YMgFe2 (Pmma) (compare: mixture) was studied in BEEF-vdW against the same mixture relaxed again, where its energy in BEEF-vdW above the mixture of its competing phases equals -3 meV per atom. Pa2Ti2Sn4O13 (P1) was studied in r2SCAN, where its net moment equals 0.00 μB/atom. NiTiGeO5 (P-1) was studied in r²SCAN+U, where its volume equals 9.9 Å³/atom. Within r2SCAN, CrFeGe (Pbcm) is found to have a calculated band gap of 0.00 eV. Within r²SCAN+DMFT on the frontier bands at 600 K, 2H-niobium diselenide is found to have an instantaneous local moment along one axis by DMFT on the frontier bands of 0.96 μB. Cs5KAsI3 (Amm2) was studied in r2SCAN, where its density equals 3.27 g/cm³, its energy above competing phases equals 64 meV/atom and its cohesive energy equals 2.28 eV/atom. Within r²SCAN+U, the (11-4) surface of La5Cr5O14 (C2/c) is found to have a surface energy of 1.38 J/m2. TiNbN2 (P63/mmc) was studied in r2SCAN, where its density equals 6.94 g/cm³, its cohesive energy equals 6.77 eV/atom and its states at Fermi level equals 0.599 per eV per atom. The (20-1) surface of Ni3Pd11Sb2 (C2/m) was studied in r2SCAN, where its surface energy equals 1.58 J/m2. Within r2SCAN, VPd2 (Cmcm) is found to have an energy of formation of -0.30 eV/atom. Within r²SCAN+rVV10, Y2Mg4C3Se (P-3m1) is found to have a density of 4.07 g/cm³, an energy above competing phases of 84 meV/atom and a cohesive energy of 4.68 eV/atom. Within r2SCAN, Ti8Co2CuC8 (P4/nmm) is found to have an energy of formation of -0.79 eV/atom.